DFT results

formula & symmetry & method & result \\
\hline
LaZrIr$_{2}$Zn & I$\bar{4}$m2 & r2SCAN meta-GGA & La 5d electron count per atom (filled states) 2.1; DOS-weighted average of E − E$_{F}$ over occupied La 5d states -2.79 eV; La 4f electron count per atom (filled states) 0.2; DOS-weighted average of E − E$_{F}$ over occupied La 4f states -2.12 eV; Zr 4d electron count per atom (filled states) 3.1; DOS-weighted average of E − E$_{F}$ over occupied Zr 4d states -2.57 eV \\
Ta$_{4}$N$_{5}$ & I4/m & r2SCAN meta-GGA & imaginary dielectric function ε$_{2}$ (interband only) at 0.5 eV 1.0; imaginary dielectric function ε$_{2}$ (interband only) at 0.75 eV 2.1; imaginary dielectric function ε$_{2}$ (interband only) at 1 eV 8.0; imaginary dielectric function ε$_{2}$ (interband only) at 1.25 eV 15; imaginary dielectric function ε$_{2}$ (interband only) at 1.5 eV 26; imaginary dielectric function ε$_{2}$ (interband only) at 2 eV 26 \\
Sr3MgGe2 & Ibam & r2SCAN meta-GGA & calculated a$_{V}$ (lowest direct gap) -3.35 eV; bulk modulus B 29.6 GPa \\
Ag$_{4}$Al$_{7}$ & C2/m & r2SCAN meta-GGA & calculated band-gap energy 0.00 eV \\
Ti4Cr2Zn3C3 & C2/c & r2SCAN meta-GGA & electric field gradient V$_{zz}$ at Cr 0.86 ×10²¹ V/m²; asymmetry parameter of the electric field gradient at Cr 0.69; Cr quadrupolar coupling constant C$_{Q}$ (absolute value) 3.10 MHz; highest-frequency Cr NQR line 1.67 MHz \\
Au$_{4}$GaSn$_{2}$Sb & P2/m & r2SCAN meta-GGA & Sb quadrupolar coupling constant C$_{Q}$ (absolute value) 58.2 MHz; highest-frequency Sb NQR line 16.3 MHz \\
CsRhTeO$_{6}$ & P312 & r2SCAN meta-GGA & distance between the nearest tellurium and oxygen atoms 1.95 Å; distance between the nearest rhodium and oxygen atoms 1.96 Å; distance between the nearest cesium and oxygen atoms 3.07 Å \\
C$_{16}$H$_{12}$CuN$_{4}$O$_{4}$ & C2/c & r2SCAN+rVV10 & average Bader volume of Cu 9.4 Å3; average Bader volume of C 9.6 Å3; average Bader volume of O 15.6 Å3; average Bader volume of N 13.4 Å3; average Bader volume of H 5.9 Å3 \\
C2H3Cl3 & Pnma & r2SCAN+rVV10 & 11 component of the elastic stiffness tensor in Voigt notation 17.6 GPa; 12 component of the elastic stiffness tensor in Voigt notation 6.2 GPa; 13 component of the elastic stiffness tensor in Voigt notation 3.3 GPa; 22 component of the elastic stiffness tensor in Voigt notation 13.9 GPa; 23 component of the elastic stiffness tensor in Voigt notation 4.8 GPa; 33 component of the elastic stiffness tensor in Voigt notation 19.6 GPa \\
La$_{2}$Mg$_{4}$NiIr & Amm2 & r2SCAN meta-GGA & ratio of absorption cross-section to particle volume for a small sphere suspended in water at wavelengths of 400 to 700 nm 16 μm²/μm³; ratio of absorption cross-section to particle volume for a small sphere suspended in water at wavelengths of 700 to 1350 nm 5.7 μm²/μm³ \\
K$_{3}$Zn$_{2}$FeF$_{9}$ & C2/m & r2SCAN+U & Curie-Weiss temperature θ$_{CW}$ -7.7 K \\
Na$_{2}$MgPuS$_{4}$ & P2/m & r2SCAN meta-GGA & electron m* at 13° relative to the c axis 8.8 m0; m$_{e}$*[010] 15 m0; m$_{e}$* at 13° from the (100) plane normal 30 m0 \\
Bi$_{3}$InTe$_{6}$ & Cmc2$_{1}$ & r2SCAN shifted to the HSE06 gap + spin-orbit coupling & refractive index extrapolated to infinite wavelength 5.36; optical permittivity ε$_{opt}$ 28.7; 589 nm refractive index 3.61; double refraction at long wavelengths 0.959; refractive-index anisotropy at 589 nm 0.355; absorption threshold for vertical transitions at α = 1 μm⁻¹ 0.47 eV \\
Mn$_{2}$Fe$_{2}$Co$_{2}$GaAl & P$\bar{4}$m2 & r2SCAN meta-GGA & bare Drude plasma energy 3.23 eV; lowest plasmon energy 16.48 eV; solar absorptance of an opaque sample 46 %; visible light transmission (VLT) through a 10 nm film 19 %; width of the photon-energy range with hyperbolic dispersion 0.00 eV; average imaginary part of the interband relative permittivity (800–2500 nm) 21 \\
NbWMo & Fmm2 & r2SCAN meta-GGA & plasma energy 7.38 eV; Fermi-surface rms average of v$_{F}$ 8.47 ×10⁵ m/s; product of resistivity and mean free path 7.99 ×10⁻¹⁶ Ω m²; plasma frequency along the direction where it is lowest 7.03 eV; maximum plasma energy ħω_p 7.68 eV; best-axis ρλ 7.38 ×10⁻¹⁶ Ω m² \\
Fr$_{2}$ZnPb & Cmcm & r2SCAN meta-GGA & formation energy -0.18 eV atom⁻¹ \\